DFT results

Q: What does PBEsol give for monoclinic ordered Hf₀.₂₅Zr₀.₅Ti₀.₂₅O₂ (P2) (+2.25% shear deformation between [010] and [001]) (remark: doubtful)?
A: The directionally averaged hole effective mass (harmonic mean) is 2.887 m₀.

Task: estimate the LDA result for tetragonal CaO₂ (calcium peroxide) (I4/mmm) (remark: doubtful).
Answer: directionally averaged hole effective mass (harmonic mean) 1.806 m₀

Task: estimate the PBEsol result for rhombohedral ordered InGa₀.₅Al₀.₅O₃ (R3).
Answer: directionally averaged hole effective mass (harmonic mean) 1.911 m₀, Voigt–Reuss–Hill shear modulus 82.88 GPa, Hill Young's modulus E_H 217.6 GPa, elastic stiffness constant C11 338.1 GPa and elastic stiffness constant C12 157.1 GPa

Q: What does PBEsol give for an ultrathin sheet of MoO₃ (molybdenum trioxide)?
A: The directionally averaged hole effective mass (harmonic mean) is 1.194 m₀.

Q: What does PBEsol give for rhombohedral YSc₃Ga₃N₇ (R3m) (lattice fixed to that of YSc₃In₃N₇)?
A: The directionally averaged hole effective mass (harmonic mean) is 0.595 m₀.

Q: What does PBE give for monoclinic ordered Sc₀.₃₇₅Ga₀.₂₅Al₀.₃₇₅N (Cm)?
A: The directionally averaged hole effective mass (harmonic mean) is 0.471 m₀.

Task: estimate the optB88-vdW result for Sn4S2TeSe (Pm) (-2.4% biaxial strain in the (001) plane).
Answer: directionally averaged hole effective mass (harmonic mean) 0.446 m₀

Task: estimate the PBEsol result for orthorhombic ordered Mg₀.₅Zn₀.₂₅Hg₀.₂₅S₀.₂₅Te₀.₇₅ (Pmm2) ((001) plane strained biaxially by -0.5%).
Answer: directionally averaged hole effective mass (harmonic mean) 0.493 m₀, strain-induced change in total energy 0.216 meV/atom and mean in-plane stress σ_∥ (positive = tensile) -0.223 GPa